Calculated properties

bare Cu(100), surface Cu atom (bonded to 8 Cu, and to Cl of the adsorbate; 0.1 Å above the adsorbate-free surface's top heavy atom; one of 3 alike) beside reacted SiHCl3 (split into Cl2HSi (on Cu) and Cl (on Cu)), coverage 0.99 per nm² / r2SCAN on r2SCAN+rVV10 geometries (remark: other products may be lower) / Bader charge of Cu (ground state): 0.14 e / Bader charge of Cu (with the core hole, counting its charge): 0.61 e